According to PBEsol, Al2B2N3P (space group Amm2) has a cell volume per atom of 9.9 Å^3/atom.